As1 Cd1 P1 Sn1(001) (space group I2$_1$2$_1$2$_1$), outermost layer half a plane of As, subsurface Sn / r²SCAN+rVV10 / outer atoms move out from slab middle (As): 0.09 Å
As3 Ga5 Se3 (space group Pmm2), substitutional Cr on the Ga site (Cr$_{\mathrm{Ga}}$), at (x, y, z) = (0, 0.34, 0.01), Wyckoff 2g / r²SCAN+rVV10 with HSE06 band edges / emission width at 300 K (hole capture at charge -1): 0.22 eV